Calculated properties

| compound | space group | system | method | calculated energy band gap [eV] |
|---|---|---|---|---|
| Pt$_{5}$In | P$\bar{6}$2m | - | vdW-DF-cx | 0.00 |
| Sn$_{3}$As$_{4}$ | P$\bar{4}$3m | - | M08-SO | 2.33 |
| Ti$_{2}$Pt$_{2}$PbSi | R3m | - | DFT (r2SCAN) | 0.81 |
| Sr$_{3}$GeO$_{5}$ | P$\bar{4}$3m | at 15 GPa | r2SCAN+D3(BJ) | 3.12 |